Crystal & Space group & System & Theory & Remark & Result \\
\hline
adsorbate-free W(110) & - & reaction WCl4* → WCl3* + Cl* (further dissociation; following WCl5 → WCl4* + Cl*; the grafted W is bonded to four W of the surface), surface cell area 1.13 nm² & RPBE//r2SCAN+rVV10 & not checked against measurements; other bonds change too & reverse barrier 1.58 eV \\
R-stacked bilayer of trigonal prismatic MoS2 with the top-layer anions directly above the bottom-layer metal atoms & - & -2% in-plane biaxial strain, sites labeled bottom to top, uppercase for anions and lowercase for cations & rev-vdW-DF2 & not checked against measurements & valence band maximum relative to the vacuum above -5.896 eV; conduction band minimum relative to the vacuum above -4.501 eV \\
gaseous C4H2 & - & name: butadiyne & CCSD(T)//ωB97X-D3(BJ) & - & vertical ionization energy 10.36 eV; adiabatic ionization energy 10.15 eV \\
gas-phase reaction CoCp(CO)(NH3) → CoCp(CO) + NH3 & - & - & a collision-limit estimate on ωB97M-V//PBE0-D3(BJ) & not checked against measurements; a ground state's spin is unsure & log10 of an upper bound on the high-pressure rate constant in s⁻¹ (200 °C) 10.7; log10 of an upper bound on the high-pressure rate constant in s⁻¹ (300 °C) 11.6; log10 of an upper bound on the high-pressure rate constant in s⁻¹ (400 °C) 12.3 \\
amorphous In-Ga-Zn-O (In:Ga:Zn = 1:1:2) & - & In atom (neighbours O at 2.08, 2.12, 2.17 and 2.42 Å; H at 1.73 Å; nearest metal Zn at 3.05 Å; 1.73 Å from the defect) at an O vacancy holding two H (charge 0; as two H on metals; the missing O was bonded to 3 In and 1 Zn; nearest metals In at 2.1 Å, Zn at 2.3 Å, In at 2.5 Å, In at 2.6 Å and Zn at 3.4 Å) & LAK on r2SCAN geometries & such values missed their lab check, which had only other elements; a learned potential made the glass; includes a lasting rearrangement of the glass & quadrupole coupling C_Q of ¹¹⁵In -442 MHz; field-gradient asymmetry η 0.64 \\
monoclinic HfO2 & - & copper interstitial defect, charge 0, spin 1/2, about C1 symmetry, nucleus: Hf with 7 O at 2.08 to 2.30 Å and 1 Cu at 2.57 Å, 2.57 Å from the atom with the most spin & r2SCAN on HSE06 geometries & this charge is never the stable one & net spin on the atom (in its Voronoi cell) 0.150 electrons \\
MoO(PhMe) adsorbed on Mo(110) & - & - & rev-vdW-DF2 & - & shortest bond from adsorbate Mo to surface Mo 2.43 Å; shortest bond from adsorbate C to surface Mo 2.16 Å; shortest bond from adsorbate O to surface Mo 2.10 Å; longest C-C bond length within the adsorbate 1.51 Å; Mo-C bond length within the adsorbate 2.39 Å; Mo-H bond length within the adsorbate 2.02 Å \\
RuH2(PF3)3(a) → RuH(PF3)3(a) + H(a) on the Ru(0001) facet & - & - & r2SCAN+rVV10//rev-vdW-DF2 & this method puts whole depositions too far uphill & reaction energy (each species adsorbed separately) -0.20 eV \\
gaseous CF3CF2CHF2⁺ & - & doublet, cation of: 1,1,1,2,2,3,3-heptafluoropropane & ωB97X-D3(BJ) & - & shortest C-F bond length 1.277 Å; longest C-F bond length 1.325 Å; C-H bond length 1.096 Å; shortest C-C bond length 1.576 Å; longest C-C bond length 2.076 Å \\
wurtzite-type Zn0.67Mg0.33O containing Ti at 2.08% of cation sites and charge-balancing cation vacancies at 2.08% of cation sites & - & no applied stress, one quasirandom Zn30Mg16TiO48 supercell, single-domain homogeneous reversal by way of the h-BN-type structure & r2SCAN+rVV10 & this method missed its lab check; real films switch at far lower fields & intrinsic coercive field from the path's steepest slope (forward) 8.8 MV/cm; intrinsic coercive field from the path's steepest slope (backward) 4.5 MV/cm \\
gaseous Ni(CO)3(thf) & - & name: tricarbonyl(tetrahydrofuran)nickel & r2SCAN-D4//ωB97X-D3(BJ) & not checked against measurements; the double hybrid and the other functionals disagree & vertical ionization energy 7.90 eV; adiabatic ionization energy 7.46 eV \\
gas-phase reaction Ru(cod)(CO)3 → Ru(cod)(CO)2 + CO & - & cod: 1,5-cyclooctadiene & optB88-vdW//PBE0-D3(BJ) & the same calculation in ωB97M-V missed its lab check & reaction enthalpy at 298 K 137.7 kJ/mol \\
wurtzite AlN & P6_3mc, no. 186 & vanadium-on-aluminum substitution, charge state +2, free-carrier scattering neglected, directionally averaged & HSE06 (partly with r2SCAN force constants) + T-matrix and Boltzmann transport & the same calculation in r2SCAN missed its lab check on dopants that give free carriers; the defect's scattering is probably a little low & threshold defect concentration (lowering the lattice thermal conductivity at 300 K by 10%) 1.4e+19 cm⁻³; threshold defect concentration (lowering the lattice thermal conductivity at 300 K by 50%) 2e+20 cm⁻³ \\
extra H atom at an interstitial site near the amorphous Al2O3/amorphous SiO2 interface & - & on the a-SiO2 side, 0.3 Å from interface 2, bonds: 1 O at charge +1, 1 Al at charge -1, Fermi level at the valence band maximum of a-Al2O3, chemical potential from H2 molecules & HISS & one site in one model; the H stays a proton, with its electrons on the stack's own atoms; not checked against measurements & formation energy (charge 0) 2.06 eV \\
OH-terminated amorphous SiO2 (4.1 OH nm⁻²) & - & reaction O-H* + HfCpCl3 → O-Hf(C5H5)Cl2* + HCl (HfCpCl3 = trichloro(cyclopentadienyl)hafnium) at a full inhibitor layer of acetic acid (bound by AcOH + OH* → C2H3O2* + H2O; 3.4 per nm²), less one molecule per cell,, 1.45 nm² surface unit cell & HSE06-D3(BJ)//r2SCAN+rVV10 & not checked against measurements; one patch of a glass that a learned potential made; the slab has a lower form & transition-state energy (relative to the separated reactants) -0.24 eV; activation barrier (from the adsorbed state) 0.72 eV; shift of the transition-state energy by the inhibitor (inhibited less uninhibited surface, each at its best site) 0.27 eV; reaction energy (from the separated reactants to the adsorbed products) -0.57 eV; reaction energy (from the separated reactants to the separated products) -0.19 eV \\
the aqueous cleavage of the Ga-O bond of Ga(OH)2(H2O)-OGa(OH)2(H2O) (a cluster model of Ga2O3) by two HF & - & 3 further explicit waters, etchant at 1 mol/L, its parts already together, a path on which the metal first binds the new group & PBE0-D3(BJ)/SMD//B3LYP-D4 & this method missed its lab check; includes the metal's uptake of water; the metal may hold too few waters; forms with a further bridge, which can be much lower, were left out & Gibbs energy of the product complex relative to the separated reactants (25 °C) -32.6 kJ/mol \\
monoclinic InGaZnO4 (indium gallium zinc oxide) & P2/m, no. 10 & iron-on-gallium substitution, cation-ordered supercell, global-minimum configuration found per charge state & HSE06 hybrid DFT & the supercell may bias an open shell's anisotropy; not checked against measurements & slope of the formation energy with tensile biaxial strain in the (001) plane (charge +1, Fermi level at the valence band top) -2 meV/%; slope of the formation energy with tensile strain under uniaxial stress along [100] (charge +1, Fermi level at the valence band top) -15 meV/% \\
Ga-site Cd in free-standing GaS single layer & - & - & r2SCAN+rVV10 with spin–orbit coupling & such values missed their lab check & transition level above valence band (+1/0) 0.15 eV; transition level below conduction band (+1/0) 2.65 eV; transition level relative to the vacuum level (+1/0) -6.34 eV; transition level above valence band (0/-1) 0.95 eV; transition level below conduction band (0/-1) 1.86 eV; transition level relative to the vacuum level (0/-1) -5.54 eV \\
gas-phase oxidative addition IrCp(CO) + CH3OH → IrH(CH3O)Cp(CO) & - & - & CCSD(T)//ωB97X-D3(BJ) & the same calculation in ωB97M-V missed its lab check on transition metals' reaction enthalpies; strong spin-orbit coupling is left out & reaction enthalpy at 298 K -148.7 kJ/mol \\
unsaturated bond on a Ge atom bonded to three O atoms, close to the interface of GeO2 on Ge(001) & - & 3.7 Å into the amorphous GeO2 from interface 2, total charge 0, reaction: Ge-H + H′2 → Ge-H′ + HH′ & r2SCAN+rVV10 + transition-state theory with a kT/h prefactor & one path at one site in one model; the products have a lower arrangement; not checked against measurements & log10 of the zero-point-corrected reverse rate per second (at 125 °C) -22.7; log10 of the zero-point-corrected reverse rate per second (at 400 °C) -7.9 \\
wurtzite ZnO & P63mc & Si on Zn's site next to a vacancy of Zn, charge +2, spin 1, about Cs symmetry, nucleus: Zn with 4 O at 1.94 to 2.00 Å, 2.0 Å from the atom with the most spin, mean of 2 alike, the higher in isotropic coupling's size of 2 such & PBEsol on HSE06 geometries & the isotropic part lacks core polarization & isotropic ⁶⁷Zn hyperfine coupling a -8.01 MHz; axial ⁶⁷Zn hyperfine coupling b (A∥ = a + 2b) -1.23 MHz \\
bixbyite In2O3 & Ia-3 & Se on O's site, charge +2, atom: In with 4 O at 2.06 to 2.14 Å and 1 Se at 2.45 Å, 2.4 Å from the defect & PBEsol ΔSCF on r2SCAN geometries & such values missed their lab check, which had only other elements & core-level In 3d binding-energy shift (relative to the same site in the perfect crystal) 0.97 eV; core-level In 3d binding-energy shift (relative to the mean over In's sites in the perfect crystal) 0.98 eV \\
clean copper (111) surface & - & tetrakis(dimethylamido)hafnium adsorbed on a full inhibitor layer of hexanethiol (bound by HexSH → C6H13S* + ½ H2; 6.1 per nm²), 1.48 nm² surface unit cell & r2SCAN+rVV10 & not checked against measurements & molecular adsorption energy (negative if bound) -0.48 eV \\
H-covered Si(001)-2×1, with its top layer of Ge & - & reaction H* + H* → H2(g) (recombinative desorption) at the two atoms of one dimer (Ge-H and Ge-H), surface cell area 2.36 nm² & r2SCAN+rVV10 & not checked against measurements & reaction energy (to the separated products) 1.53 eV; reaction energy (to the adsorbed products, before desorption) 1.46 eV; desorption energy of the gaseous product 0.06 eV \\
As substituting for Si at the Σ5 (001) twist grain boundary in diamond-cubic Si & - & substituting for Si 0.6 Å from the boundary plane, charge 0, one solute atom per 1.48 nm² & r2SCAN meta-GGA & not checked against measurements; a carrier is delocalized, so it depends on the cell's size & segregation energy from a substitutional site in bulk Si (negative if bound) -0.19 eV \\
cubic InAs (indium arsenide) & F-43m, no. 216 & glide on (111) with slip vector 1/2[1-10], shuffle plane, n-type with a carrier density of 10×10²⁰ cm⁻³ & PBEsol on r2SCAN geometries & not checked against measurements & unstable stacking fault energy (relaxed only along the normal) 585 mJ/m² \\
4H-SiC & - & silicon vacancy defect complexed with a titanium-on-silicon substitution, 4H polytype, charge -3, spin 1/2, on the hexagonal site of Si and the quasi-cubic site of Si, about C1 symmetry, nucleus: Si with 4 C at 1.83 to 1.91 Å, 1.83 Å from the atom with the most spin, the higher in isotropic coupling's size of 2 such & HSE06 hybrid DFT & the isotropic part lacks core polarization & principal ²⁹Si hyperfine value (smallest in size) 32.1 MHz; principal ²⁹Si hyperfine value (middle in size) 32.9 MHz; principal ²⁹Si hyperfine value (largest in size) 35.2 MHz \\
an O vacancy near the interface of amorphous Al2O3 on amorphous In3GaZn2O8 & - & 0.4 Å into the amorphous In3GaZn2O8 from interface 1, total charge +1, reaction: H in the O vacancy → the vacancy + H on a nearby anion & HISS & one path at one site in one model; not checked against measurements & forward barrier 1.91 eV; reverse barrier 1.79 eV; reaction energy (final less initial state) 0.11 eV \\
gas-phase dissociative electron attachment e⁻ + Si(tBu)F3 → Si(tBu)F2 + F⁻ & - & - & PBE0-D3(BJ)//ωB97X-D3(BJ) & not checked against measurements & thermochemical threshold energy at 0 K 3.51 eV \\
bilayer of H-MoSTe (S-Mo-Te from the bottom) on MoSe2 in AbA AbA stacking & - & stacking order: bottom → top, anions: uppercase, in-plane lattices: strained to match & rev-vdW-DF2 & not checked against measurements; sensitive to the choice of valence shells & energy relative to AbA BcB stacking 88.43 meV per unit cell; interlayer spacing between the facing atomic planes 3.676 Å \\
gas-phase dissociation AlCl2(OPh) → AlCl2 + OPh & - & - & B2GP-PLYP-D3(BJ)//ωB97X-D3(BJ) & not checked against measurements; spin-contaminated & bond dissociation energy at 0 K 4.29 eV \\
H interstitial in amorphous In-Ga-Zn-O (In:Ga:Zn = 1:2:1) & - & simulation cell of 171 atoms, sample ID 7 & HSE06 (relaxed in HSE06) + transition-state theory with r2SCAN prefactors & a learned potential made the glass; the activation energy is too high, to judge by measurements & activation energy of the defect's diffusivity (charge +1, 100 to 400 °C) 1.12 eV; log10 of the diffusivity's Arrhenius prefactor in cm²/s (charge +1, 100 to 400 °C) -1.6 \\